Relaxed structures from a DFT study of interstitial H near the interface of orthorhombic HfO2(100) on amorphous SiO2

They can include metastable forms and reference structures, such as a clean host or a free molecule. Learned potentials proposed many of the starting structures, and made any amorphous part.

A periodic cell (HHf100O348Si74, charge +1), relaxed in HSE06:
523
Lattice="11.312 11.2991 0 -11.2096 11.2991 0 0 0 25.829" pbc="T T T"
O -1.616 7.973 0.013
O -0.096 10.224 0.046
O -1.565 19.27 0.014
O -0.043 21.521 0.038
O 6.764 12.378 0.149
O 2.872 6.012 0.16
O -6.321 7.645 0.216
O 4.938 7.644 0.217
O -4.493 12.376 0.154
O 2.925 17.312 0.155
O 0.337 6.764 0.326
O -4.022 8.846 0.267
O 7.237 8.844 0.267
O -1.936 13.208 0.301
O 9.322 13.209 0.294
O 0.391 18.063 0.327
O -8.813 10.919 0.386
O 2.446 10.919 0.391
O -6.343 15.443 0.434
O 4.917 15.446 0.43
Hf -2.186 4.116 0.949
Hf 1.087 4.956 0.947
Hf -8.808 13.134 0.939
Hf 2.451 13.134 0.947
Hf -2.131 15.413 0.955
Hf 1.142 16.258 0.956
Hf -7.715 9.291 1.078
Hf 3.546 9.289 1.08
Hf -0.01 8.571 1.191
Hf 0.041 19.871 1.188
Hf 4.617 5.878 1.283
Hf -4.455 10.683 1.259
Hf 6.804 10.685 1.256
Hf 4.667 17.177 1.283
Hf -3.067 7.379 1.401
Hf -0.787 11.907 1.438
Hf 10.473 11.907 1.427
Hf -5.327 14.089 1.359
Hf 5.93 14.091 1.355
Hf -3.016 18.677 1.401
O -0.396 3.702 1.846
O -2.505 10.707 1.761
O 8.755 10.707 1.752
O -6.986 12.899 1.786
O 4.271 12.903 1.792
O -4.71 6.189 1.882
O 1.853 8.429 1.899
O -0.343 15 1.856
O -4.658 17.484 1.883
O 1.904 19.728 1.896
O 0.941 1.091 2.447
O 2.015 3.393 2.43
O -5.947 10.053 2.399
O 5.314 10.057 2.402
O -3.537 14.619 2.428
O 7.72 14.622 2.421
O 2.064 14.688 2.439
O 0.991 12.39 2.46
O -2.407 5.59 2.574
O -7.109 7.876 2.64
O -1.375 7.903 2.555
O 4.153 7.879 2.64
O -2.355 16.889 2.579
O -1.324 19.202 2.555
O 3.22 5.567 2.66
O -0.267 10.189 2.679
O -4.745 12.31 2.729
O 6.514 12.314 2.721
O 3.262 16.863 2.654
O -0.217 21.488 2.67
O 0.724 6.119 2.946
O 0.772 17.418 2.949
O -3.781 8.64 2.989
O 7.478 8.637 2.988
O -8.244 10.679 3.023
O 3.016 10.683 3.034
O -5.913 15.286 3.043
O 5.344 15.291 3.039
O -1.493 1.622 3.109
O -1.441 12.919 3.121
Hf 0.261 2.836 3.6
Hf -4.23 5.092 3.637
Hf 2.417 7.295 3.605
Hf -6.621 11.806 3.593
Hf 4.644 11.81 3.597
Hf 0.312 14.133 3.612
Hf -4.178 16.391 3.64
Hf 2.465 18.593 3.603
Hf -2.023 9.656 3.708
Hf 9.237 9.657 3.703
Hf 3.422 4.053 4.006
Hf -0.994 6.274 4.007
Hf -5.628 8.554 3.954
Hf 5.632 8.556 3.956
Hf -10.003 10.832 3.97
Hf 1.26 10.834 3.981
Hf -3.288 13.103 4.02
Hf 7.972 13.105 4.01
Hf 3.471 15.352 4.007
Hf -0.945 17.575 4.012
O -0.957 4.221 4.519
O -5.455 6.499 4.483
O 5.806 6.499 4.483
O 1.249 8.749 4.506
O -3.185 11.054 4.543
O 8.07 11.055 4.529
O -7.723 13.26 4.462
O 3.536 13.259 4.471
O -0.905 15.519 4.53
O 1.302 20.046 4.504
O 0.512 1.282 5.014
O -1.727 8.071 5.047
O -6.211 10.314 5.013
O 5.046 10.316 5.018
O 0.561 12.582 5.037
O -1.679 19.372 5.046
O 2.742 5.8 5.111
O -3.932 14.853 5.06
O 7.326 14.853 5.051
O 2.791 17.099 5.109
O 1.67 3.534 5.207
O -2.826 5.803 5.197
O -7.333 8.047 5.238
O 3.927 8.049 5.238
O 1.722 14.831 5.216
O -2.774 17.102 5.201
O -0.536 21.635 5.244
O -0.591 10.336 5.26
O -5.048 12.592 5.317
O 6.207 12.592 5.305
O 0.17 6.509 5.724
O -4.335 8.792 5.68
O 6.92 8.79 5.68
O -8.806 11.043 5.712
O 2.45 11.044 5.728
O -6.553 15.545 5.72
O 4.706 15.546 5.719
O 0.22 17.806 5.727
O -2.081 13.316 5.768
O 9.18 13.319 5.751
Hf 0.12 19.893 6.249
Hf -2.192 4.066 6.271
Hf 4.556 6.318 6.257
Hf 0.075 8.592 6.251
Hf -4.437 10.846 6.264
Hf 6.824 10.848 6.262
Hf -8.923 13.089 6.252
Hf 2.346 13.089 6.267
Hf -2.141 15.368 6.279
Hf 4.604 17.613 6.256
Hf 1.358 5.109 6.64
Hf -3.177 7.392 6.573
Hf -7.631 9.632 6.59
Hf 3.637 9.635 6.597
Hf -0.887 11.923 6.609
Hf 10.369 11.922 6.593
Hf -5.37 14.169 6.647
Hf 5.885 14.162 6.646
Hf 1.406 16.407 6.644
Hf -3.127 18.694 6.579
O -4.865 6.208 7.108
O 1.913 8.516 7.128
O -4.812 17.495 7.109
O 1.959 19.815 7.129
O -0.365 3.959 7.163
O -2.631 10.799 7.199
O 8.637 10.785 7.162
O -7.098 13.035 7.173
O 4.162 13.033 7.186
O -0.317 15.247 7.177
O 0.824 1.131 7.577
O -1.406 7.936 7.632
O -5.877 10.199 7.633
O 5.391 10.203 7.641
O 0.882 12.433 7.617
O -1.351 19.225 7.629
O 3.145 5.636 7.677
O -3.598 14.718 7.713
O 7.656 14.725 7.7
O 3.191 16.936 7.678
O -2.515 5.662 7.809
O -7.003 7.939 7.836
O 4.266 7.939 7.834
O -0.266 10.17 7.81
O -2.466 16.958 7.817
O -0.216 21.467 7.796
O 1.983 3.373 7.904
O 6.549 12.452 7.943
O 2.032 14.675 7.912
O -4.708 12.444 7.96
O 0.768 6.239 8.333
O -3.763 8.53 8.326
O 7.498 8.524 8.324
O 0.815 17.528 8.342
O -1.524 1.736 8.414
O -8.198 10.774 8.356
O 3.067 10.769 8.367
O -1.475 13.025 8.443
O -5.968 15.231 8.418
O 5.289 15.239 8.414
Hf 2.503 7.392 8.848
Hf 0.181 2.864 8.916
Hf -4.339 5.188 8.881
Hf -2.072 9.685 8.858
Hf 9.187 9.694 8.853
Hf -6.513 11.946 8.899
Hf 4.776 11.929 8.93
Hf 0.233 14.174 8.93
Hf -4.289 16.491 8.888
Hf 2.54 18.694 8.854
Hf -10.048 10.775 9.128
Hf 1.224 10.782 9.134
Hf -1.089 6.379 9.154
Hf -1.044 17.688 9.165
Hf 3.411 4.019 9.321
Hf -5.588 8.652 9.255
Hf 5.68 8.668 9.271
Hf -3.312 13.218 9.333
Hf 7.949 13.211 9.324
Hf 3.466 15.322 9.32
O 1.22 8.732 9.639
O 1.258 20.025 9.646
O -5.58 6.574 9.671
O 5.677 6.573 9.673
O -0.986 4.323 9.809
O -0.944 15.615 9.82
O 8.235 11.213 9.94
O -7.701 13.246 9.959
O 3.55 13.24 9.957
O 0.625 1.212 10.085
O -2.988 11.215 10.057
O 2.724 5.808 10.235
O -1.697 8.121 10.212
O -6.121 10.435 10.214
O 5.131 10.426 10.236
O 0.597 12.5 10.154
O 2.775 17.11 10.238
O -1.65 19.429 10.213
O -0.588 10.314 10.333
O -0.548 21.634 10.329
O -2.881 5.944 10.367
O -3.927 14.985 10.393
O 7.324 14.996 10.384
O -2.833 17.242 10.376
O -7.386 8.165 10.51
O 3.866 8.162 10.505
O 1.599 3.524 10.594
O 6.2 12.747 10.587
O -5.073 12.75 10.575
O 1.646 14.819 10.597
O -4.276 8.946 10.933
O 6.97 8.918 10.941
O 0.016 6.535 10.988
O -6.573 15.585 11.031
O 4.684 15.587 11.032
O 0.046 17.83 11
O -2.158 2.196 11.134
O -9.004 10.809 11.098
O 2.253 10.83 11.099
O -2.105 13.482 11.173
Hf 4.447 6.379 11.41
Hf 0.138 8.604 11.397
Hf 4.497 17.678 11.416
Hf 0.162 19.928 11.412
Hf -2.252 4.253 11.468
Hf -9.052 12.846 11.479
Hf 2.238 12.859 11.494
Hf -2.201 15.56 11.484
Hf -4.63 10.939 11.559
Hf 6.712 10.926 11.636
Hf -1.133 11.756 11.595
Hf 9.997 11.704 11.65
Hf 1.241 5.242 11.83
Hf -3.054 7.527 11.801
Hf 1.289 16.556 11.832
Hf -3.01 18.831 11.817
O -4.892 6.366 12.128
Hf 5.947 14.339 12.079
Hf -5.324 14.351 12.086
O -4.85 17.629 12.139
O 1.818 8.226 12.28
Hf -7.945 9.454 12.288
Hf 3.359 9.472 12.268
O 1.856 19.494 12.274
O -0.443 3.98 12.488
O -0.386 15.274 12.492
O 0.284 1.477 12.585
O 8.438 11.039 12.559
O 0.365 12.784 12.623
O -2.834 11.112 12.672
O 3.015 5.787 12.803
O 3.066 17.097 12.808
O -2.497 5.796 12.947
O -1.381 8.154 12.854
O -0.344 10.314 12.908
O -7.741 12.313 12.919
O 3.535 12.318 12.924
O -1.347 19.455 12.859
O -0.25 21.58 12.898
O -6.1 10.361 13.021
O 5.17 10.362 13.045
O -2.451 17.082 12.96
O -6.653 7.728 13.137
O 4.607 7.723 13.124
O -5.121 12.545 13.075
O 6.145 12.563 13.095
O 1.894 3.273 13.233
O 1.962 14.585 13.24
O -3.761 15.091 13.203
O 7.506 15.104 13.187
Si 0.282 2.865 13.389
Si 0.354 14.187 13.411
Si -5.168 7.229 13.541
Si 6.083 7.203 13.546
O 7.271 8.241 13.519
O -3.98 8.275 13.506
H -2.868 10.952 13.624
O -6.672 14.703 13.561
O 4.601 14.718 13.56
O 0.811 5.841 13.745
Si -6.433 11.813 13.734
Si 4.846 11.816 13.749
O 0.863 17.122 13.755
Si -0.908 9.23 13.987
Si -0.9 20.554 13.991
Si -3.457 5.15 14.108
O 2.74 9.848 14.143
Si -3.413 16.441 14.123
O -8.545 9.844 14.156
Si 2.289 6.105 14.292
Si 2.338 17.41 14.299
Si 3.161 3.493 14.357
Si 3.232 14.808 14.364
O -4.784 6.013 14.581
O -4.751 17.287 14.593
O -0.269 2.679 14.842
O 0.354 8.699 14.799
O 0.371 20.001 14.803
O -0.205 13.988 14.86
O 2.889 4.867 15.148
O -2.058 9.623 15.072
O 9.182 9.596 15.097
O 2.573 7.419 15.16
Si 1.929 8.908 15.151
O 2.957 16.181 15.155
O 2.599 18.725 15.168
Si 1.938 20.208 15.161
O -2.573 4.986 15.443
O -6.442 11.973 15.359
O 4.813 11.977 15.373
O -8.361 13.624 15.436
O 2.905 13.641 15.44
O -2.526 16.282 15.456
O -10.832 11.602 15.957
O 0.445 11.604 15.96
Si -0.239 1.769 16.176
Si -0.176 13.068 16.188
Si -7.117 13.117 16.33
Si 4.145 13.126 16.337
O -1.78 7.364 16.377
O -1.726 18.652 16.416
O -6.184 14.451 16.487
O 5.08 14.458 16.494
Si -2.063 8.949 16.585
O -1.732 12.858 16.574
O 9.524 12.87 16.579
Si -2.023 20.24 16.595
Si -1.875 5.779 16.681
O 1.836 9.519 16.665
Si -1.826 17.07 16.698
O 1.86 20.819 16.676
O -0.479 5.034 17.023
O -0.431 16.316 17.032
Si 0.603 10.46 17.121
Si 0.626 21.762 17.126
O -3.75 14.381 17.247
O 0.547 2.645 17.281
O -0.811 9.661 17.34
O 0.6 13.932 17.304
O 7.514 14.39 17.266
O -3.484 9.167 17.379
O 7.762 9.15 17.389
O -0.782 20.964 17.364
Si -5.204 14.892 17.695
Si 6.058 14.899 17.703
O -7.534 12.68 17.837
O 3.723 12.694 17.844
Si -2.561 13.477 17.815
Si 8.705 13.482 17.823
Si -0.218 3.824 18.085
O -2.66 5.592 18.061
Si -0.171 15.114 18.1
O -5.145 16.463 18.099
O 6.118 16.473 18.098
O -2.611 16.869 18.077
O -10.36 11.294 18.478
O 0.933 11.271 18.481
O -1.573 3.117 18.658
O -3.21 12.273 18.655
O 8.069 12.274 18.666
O -1.529 14.401 18.659
Si -4.202 8.922 18.851
Si 7.049 8.913 18.855
Si -3.955 5.82 18.959
O -5.675 14.066 18.996
O 5.583 14.077 19.005
Si -3.909 17.11 18.966
O -5.813 9.066 19.145
O 5.438 9.061 19.15
O -3.971 7.39 19.242
O 0.662 4.326 19.312
O 7.276 7.379 19.253
Si -6.969 13.156 19.302
Si 4.291 13.164 19.309
O 0.704 15.613 19.33
O 1.264 6.892 19.666
O 1.314 18.181 19.664
O -3.477 9.945 19.868
O 7.772 9.939 19.872
Si 0.331 10.927 19.941
Si -2.791 11.399 19.941
Si 8.465 11.388 19.95
Si 0.378 22.224 19.942
O 10.041 11.25 20.029
O -1.213 11.273 19.981
O 0.59 20.646 20.046
O 0.52 9.348 20.068
O -6.496 11.859 20.111
O 4.764 11.864 20.114
Si 1.155 5.428 20.348
O -7.933 13.966 20.34
O -3.824 5.077 20.378
O -8.189 8.706 20.375
O 3.063 8.724 20.383
O 3.329 13.97 20.351
O -3.775 16.366 20.385
Si 1.202 16.723 20.356
Si 1.589 19.514 20.543
Si 1.533 8.221 20.552
Si -6.585 8.786 20.569
Si 4.669 8.79 20.575
O 2.625 5.096 20.892
O 2.671 16.396 20.903
O -10.22 11.741 21.118
O 1.026 11.749 21.125
O -6.142 15.64 21.189
O 5.118 15.655 21.192
O -6.072 7.442 21.316
O 5.173 7.443 21.321
O -3.216 12.194 21.253
O 8.021 12.185 21.255
Si 3.553 3.898 21.393
Si 3.606 15.202 21.403
O 0.182 5.509 21.644
O 0.227 16.81 21.649
O -6.214 9.92 21.667
O 5.047 9.924 21.671
Si -6.525 11.49 21.689
Si 4.731 11.494 21.692
Si -4.642 15.919 21.667
Si 6.622 15.926 21.662
O 1.066 7.925 22.078
O 1.114 19.226 22.069
O -3.986 14.569 22.237
O 7.274 14.571 22.225
O -7.948 11.759 22.342
O 3.304 11.754 22.34
Si -3.97 12.976 22.408
Si 7.28 12.979 22.406
Si -9.521 11.961 22.538
Si 1.733 11.965 22.543
O -5.458 12.368 22.522
O 5.788 12.38 22.531
O -4.77 5.778 22.801
Si 0.448 6.608 22.809
O -4.729 17.074 22.802
Si 0.498 17.913 22.809
Si -5.802 7.028 22.86
Si 5.451 7.026 22.863
O 3.349 3.661 22.989
O 3.405 14.962 22.998
O 1.375 2.13 23.141
O 1.427 13.434 23.147
O 4.077 6.696 23.63
O -10.014 10.877 23.65
O 4.133 17.998 23.624
O -0.91 6.754 23.664
O -5.093 8.223 23.721
O 6.164 8.22 23.721
O 1.24 10.883 23.655
O -0.857 18.054 23.668
O 1.607 6.21 23.844
O -3.125 12.716 23.768
O 8.131 12.721 23.763
O 1.662 17.515 23.839
Si 2.501 2.845 24.105
Si 2.555 14.145 24.112
Si 2.816 6.952 24.642
Si 2.872 18.253 24.638
O -7.902 13.04 24.942
O 3.358 13.039 24.948
O 2.704 19.776 25.15
O 2.648 8.475 25.153
Si -5.392 8.678 25.222
Si 5.868 8.677 25.222
Si -10.112 11.063 25.232
Si 1.146 11.066 25.238
Si -1.117 6.43 25.252
Si -3.303 13.223 25.261
Si 7.954 13.225 25.257
Si -1.063 17.726 25.255
O 1.869 3.571 25.472
O -0.628 4.784 25.508
O 1.923 14.871 25.481
O -0.573 16.081 25.515
O -6.061 10.099 25.618
O 5.198 10.098 25.618
O -3.796 14.717 25.627
O 7.462 14.72 25.622
O 0.586 1.228 25.755
O -2.661 5.887 25.805
O 0.636 12.528 25.765
O -2.607 17.183 25.809
